According to DFT (r2SCAN), an In atom (neighbours O at 2.10, 2.11, 2.16, 2.19 and 2.25 Å; nearest metal Zn at 3.18 Å; 3.46 Å from the defect) at an O vacancy (charge +1; the missing O was bonded to 3 Ga; nearest metals Ga at 1.9 Å, Ga at 1.9 Å, Ga at 2.2 Å, Ga at 2.9 Å and Zn at 3.4 Å) in amorphous InGaZnO4 generated with a cooling rate of 3 K/ps (remark: a learned potential made the glass; this form is never the stable one in HSE06) has a s-orbital spin population in the atom's PAW sphere of -0.001 electrons, a l = 1 projected spin population in the atom's PAW augmentation sphere of -0.001 electrons and a d-projected spin population within the atomic PAW sphere of 0.000 electrons.
At the HSE06 on r2SCAN geometries level, an O atom (neighbours Ga at 1.89 Å (which has 4 O), Ga at 2.05 Å (5 O); H at 1.005 Å; 1.01 Å from the defect) at interstitial H (charge 0; as a hydroxyl; nearest metals Ga at 2.1 Å, Ga at 2.4 Å, Ga at 2.6 Å, Ga at 2.9 Å and Ga at 3.4 Å) in Ga2O3 in the amorphous phase (remark: a learned potential made the glass; this form is never the stable one in HSE06) shows a s-orbital spin population in the atom's PAW sphere of 0.011 electrons and a l = 1 projected spin population in the atom's PAW augmentation sphere of 0.071 electrons.
At the DFT (r2SCAN) level, a Zn atom (neighbours O at 1.94, 1.94 and 1.96 Å; nearest metal Zn at 2.57 Å; 1.88 Å from the defect) at an O vacancy (charge +1; the missing O was bonded to 1 In, 1 Ga and 2 Zn; nearest metals Zn at 1.9 Å, Zn at 1.9 Å, Ga at 2.0 Å, In at 2.4 Å and In at 3.3 Å) in amorphous In-Ga-Zn-O (In:Ga:Zn = 2:3:1) (remark: a learned potential made the glass; the structure isn't a minimum in HSE06; this form is never the stable one in HSE06) shows a s-orbital spin population in the atom's PAW sphere of 0.051 electrons, a l = 1 projected spin population in the atom's PAW augmentation sphere of 0.058 electrons and a d-projected spin population within the atomic PAW sphere of 0.011 electrons.
According to LAK on r2SCAN geometries, an O atom (neighbours Ga at 1.83 Å (which has 4 O), Ga at 1.86 Å (4 O), Zn at 2.06 Å (4 O); 2.62 Å from the defect) at interstitial H (charge 0; as H on metal; nearest metals Zn at 1.7 Å, Zn at 2.0 Å, Ga at 3.0 Å, Ga at 3.1 Å and Ga at 3.1 Å) in Ga-Zn-O in the amorphous phase (Ga:Zn at. ratio 1:1) (remark: a learned potential made the glass; this form is never the stable one in HSE06) has a s-orbital spin population in the atom's PAW sphere of 0.004 electrons and a l = 1 projected spin population in the atom's PAW augmentation sphere of 0.083 electrons.
According to DFT (r2SCAN), an O atom (neighbours Zn at 1.97 Å (which has 4 O), Zn at 2.14 Å (4 O), In at 2.25 Å (6 O), In at 2.34 Å (5 O), In at 2.62 Å (6 O); 2.53 Å from the defect) at interstitial H (charge 0; as H on metal; nearest metals Zn at 1.8 Å, Zn at 2.0 Å, In at 2.2 Å, Zn at 3.1 Å and Zn at 3.1 Å) in In-Zn-O in the amorphous phase (In:Zn at. ratio 1:2) (remark: a learned potential made the glass; the structure isn't a minimum in HSE06; this form is never the stable one in HSE06) has a s-orbital spin population in the atom's PAW sphere of 0.002 electrons and a l = 1 projected spin population in the atom's PAW augmentation sphere of 0.078 electrons.